harmonic transition-state theory on optB88-vdW//rev-vdW-DF2 predicts that the reaction Ru(dmbd)* + O* → Ru* + CH3C(CH2)C(CH2)(CH3)O* on Ru(10-11) (dmbd: 2,3-dimethylbutadiene) (remark: the same calculation in rev-vdW-DF2 missed its lab check on barriers; the saddle is only one stage's, and another may be higher; DFT didn't follow the whole path) has a log10 of the forward rate coefficient in s⁻¹ per surface site at 200 °C, for unit coverages of the reactants of -16.4, a log10 of the forward rate coefficient in s⁻¹ per surface site at 300 °C, for unit coverages of the reactants of -11.5, a log10 of the forward rate coefficient in s⁻¹ per surface site at 400 °C, for unit coverages of the reactants of -8.1 and a log10 of the reverse rate coefficient in s⁻¹ per surface site at 300 °C, for unit coverages of the reacting species of -2.0.
LAK on r2SCAN geometries predicts that an In atom (neighbours O at 2.05, 2.11, 2.13 and 2.29 Å; nearest metal Ga at 2.90 Å; 4.99 Å from the defect) with the most spin in its sphere at an O vacancy (charge +1; the missing O was bonded to 2 Ga and 1 Zn; nearest metals Zn at 2.0 Å, Ga at 2.3 Å, Ga at 2.4 Å, Ga at 3.0 Å and In at 3.4 Å) in amorphous In-Ga-Zn oxide (In:Ga:Zn = 1:3:2) (remark: not checked against measurements; a learned potential made the glass; the isotropic part lacks core polarization; this form is never the stable one in HSE06) has an isotropic ¹¹⁵In HFCC of 2437 MHz, a ¹¹⁵In hyperfine coupling tensor principal component (smallest in magnitude) of 2375 MHz, a middle eigenvalue of the In-115 hyperfine matrix (ordered by magnitude) of 2381 MHz and a principal ¹¹⁵In hyperfine coupling constant of greatest magnitude of 2555 MHz.
r2SCAN+rVV10 gives the reaction Co(NMe2)* + Cl* → Co vacancy + CoCl(NMe2)(g) at a top Co atom (originally bonded to 5 Cl) on (10-14)-oriented CoCl$_2$ surface (1.49 nm² cell) (remark: not checked against measurements) an energy to desorb the etch product of 3.07 eV.
PBEsol (partly with r2SCAN force constants) + T-matrix and Boltzmann transport gives Si substituting for Ga ($\mathrm{Si_{Ga}}$) in β-gallium oxide (tetrahedral Ga site, charge +1, no free-carrier scattering, averaged over directions) (remark: the same calculation in r2SCAN missed its lab check on dopants that give free carriers; the defect's scattering is probably a little low) a defect concentration at which κ$_{latt}$(300 K) is 10% below its defect-free value of 1e+20 cm^-3.